{"compound": "Ge4SeS3", "space_group": "#2", "system": "Mg at an interstitial site, chemically ordered alloy", "method": "r2SCAN+rVV10", "remark": "the guest may have taken a host atom's site", "closest magnesium–sulfur distance, charge state 0 [Å]": 2.44}